Calculated properties

Compound & Space group & System & Functional & Remark & Result \\
\hline
Pca2₁ ZrO$_{2}$ with Ge on 12.5% of the cation sites, clustered on neighbouring sites & - & zero stress, Zr$_{28}$Ge$_{4}$O$_{64}$ supercell, homogeneous switching with the polar and spacer layers exchanging roles & HSE06 on r²SCAN+rVV10 geometries & not checked against measurements & polarisation switching barrier 15.9 meV per formula unit \\
interstitial C at the metastable form of the coincidence interface of tetragonal MoSi2(110) with O-terminated α-quartz SiO2(0001) & - & one solute atom per 1.59 nm², matched at 9:7 surface cells, rotated by 19°, SiO2 strained by 4.4% and 4% & RPBE & not checked against measurements; an idealized interface, with no sites tried inside the SiO2; the partner has distorted; the clean interface may be only metastable & E$_{seg}$ at the most stable site, relative to a bulk MoSi$_{2}$ interstitial site (negative = bound) -4.10 eV \\
tetragonal lead(II) titanate & #99 & substitutional Mg on the Ti site ($\mathrm{Mg_{Ti}}$) & r2SCAN & - & nearest-neighbour distance d$_{NN}$ of Mg (neighbour: O), charge -1 2.01 Å; off-center distance of the Mg dopant, charge state -1 0.03 Å \\
atomic F adsorbed on Mo/N-terminated β-Mo2N(001) & - & - & r²SCAN+rVV10//rev-vdW-DF2 & the same calculation in rev-vdW-DF2 missed its lab check on binding energies & G$_{ads}$ (harmonic), 10 Pa, 200 °C -4.28 eV; G$_{ads}$ (harmonic), 10 Pa, 300 °C -4.08 eV; G$_{ads}$ (harmonic), 10 Pa, 400 °C -3.87 eV \\
polar orthorhombic (Pca21) ZrO2 with Sn on 3.12% of the cation sites and uncompensated vacancies on 1.56% of the O sites & - & stress-free, one quasi-random Zr31SnO63 cell, single domain, axis 1 the long one and 3 along the polarization as counted from fluorite & r²SCAN+rVV10 & - & electronic (clamped-ion) part of the piezoelectric coefficient e33 0.67 C/m²; e33 (internal-strain contribution) -2.17 C/m²; unrelaxed-ion elastic constant C33 412 GPa \\
bare TiN (100) substrate & - & surface Ti atom (bonded to 5 N, and to C of the adsorbate; 0.1 Å below the adsorbate-free surface's top heavy atom) beside intact adsorbed (benzene)(1,3-cyclohexadiene)ruthenium, adsorption density 0.86 nm⁻² & RPBE ΔSCF on r²SCAN+rVV10 geometries & its lab check passed, but had no case like this; partly dissociated, with a bond stretched by over 18%; its calibration, in a metal, may not carry over & titanium 2p3/2 electron binding energy below the Fermi level after calibration against a single experimental peak 454.80 eV \\
monoclinic P21/c HfO$_{2}$ with 6.25% cation-site Al doping and 1.56% of O sites vacant for charge compensation & - & on a (111) polar-phase template at -1% epitaxial strain, in its own energetically favored orientation, one Hf$_{30}$Al$_{2}$O$_{63}$ quasirandom configuration & r²SCAN+rVV10 & not checked against measurements; the monoclinic phase is strongly distorted & ΔE vs. polar Pca21 film 1.4 meV per formula unit \\
surface dissociation of adsorbed P2 to 2 adsorbed P atoms on the aluminum-terminated (110) facet of Al$_{3}$Ta & - & - & harmonic transition-state theory on r²SCAN+rVV10//rev-vdW-DF2 & the same calculation in rev-vdW-DF2 missed its lab check on barriers; the barrier may be too low, as DFT didn't follow the whole path & log10 of the rate constant of the forward reaction in s⁻¹ at 200 °C -1.1; log10 of the rate constant of the forward reaction in s⁻¹ at 300 °C 1.4; log10 of the rate constant of the forward reaction in s⁻¹ at 400 °C 3.2; log10 of the reverse reaction rate per site in s⁻¹ at unit coverages and 300 °C 4.7 \\
the reaction Al(CH3CH(CH2)CH3)(EtCp)* → Al(EtCp)* + CH3CH(CH2)CH3* on Al/Ni-terminated NiAl(110) & - & - & rev-vdW-DF2 & this method puts whole depositions too far uphill & reaction energy with each species adsorbed separately -0.08 eV \\
surface reaction NbCl$_{5}$* + Si* → NbCl$_{4}$* + SiCl* on the Si-terminated NbSi$_{2}$(10$\bar{1}$2) surface & - & - & optB88-vdW//rev-vdW-DF2 & this method puts whole depositions too far uphill & reaction energy with each species adsorbed separately -0.44 eV \\
monoclinic hafnium(IV) oxide & #14 & substitutional W on the Hf site ($\mathrm{W_{Hf}}$), charge +1, spin 1/2, about C1 symmetry, nucleus: Hf with 7 O at 2.04 to 2.28 Å, 3.41 Å from the atom with the most spin & HSE06 & hardly checked against measurements for such a metal; the isotropic part lacks core polarization & Hf-177 isotropic HFCC 7.25 MHz; ¹⁷⁷Hf anisotropic hyperfine parameter b (A∥ = a + 2b) 0.66 MHz \\
beta-trisilicon tetranitride & - & O-O pair ($\mathrm{O_{i}}$–$\mathrm{O_{i}}$), charge -1, spin 1/2, about C1 symmetry, nucleus: O with 2 Si at 1.59 to 1.79 Å, part of the defect, 2.64 Å from the atom with the most spin & DD-PBE0 on HSE06 geometries & - & isotropic ¹⁷O hyperfine constant A$_{iso}$ 0.75 MHz; A$_{dip}$(¹⁷O) (A∥ = A$_{iso}$ + 2A_dip) 0.21 MHz; quadrupolar coupling constant χ of oxygen-17 4.42 MHz; ∫(ρ↑ − ρ↓) dV over the atom's Voronoi cell -0.004 electrons \\
m-phase HfO$_{2}$ (P21/c) with a titanium content of 6.25% of all cations & - & on a (111) polar-phase template at 0% epitaxial strain, in its own energetically favored orientation, one Hf$_{30}$Ti$_{2}$O$_{64}$ quasirandom configuration & r²SCAN+rVV10 & the monoclinic phase is strongly distorted & crystal density 9.702 g/cm^3; effective infrared-active mode frequency 278 cm-1 \\
4H-SiC & P63mc & Na on C's site, on the 2b site with 4 Si neighbours at a mean 1.88 Å & G₀W₀@r²SCAN + r²SCAN relaxation energies & an unsure finite-size correction; the host's gap may be too narrow; not converged with the cell's size; not checked against measurements & (+3/+2) CTL above the VBM 1.19 eV \\
slab model of the orthorhombic Pca21 Hf$_{0.5}$Zr$_{0.5}$O$_{2}$ (011) surface (free-standing, 12 cation layers) & - & polar along c, Hf and Zr ordered in alternate layers, positive face carrying 1 extra OH⁻ and negative face 1 extra H⁺ per 37 Å² & one-shot HSE06 on r²SCAN+rVV10 orbitals and geometries & not checked against measurements; rough, as the bare film leaves this phase & ΔE per surface charge pair added by H$_{2}$O uptake, vs. the bare slab (negative if favorable) -1.164 eV \\
zinc-blende GeSi & #216 & substitutional K on the Ge site ($\mathrm{K_{Ge}}$) & HSE06 & this charge state isn't settled & nearest-neighbour distance d$_{NN}$ of K (neighbour: Si), charge -2 2.77 Å; off-center distance of the K dopant, charge state -2 1.36 Å \\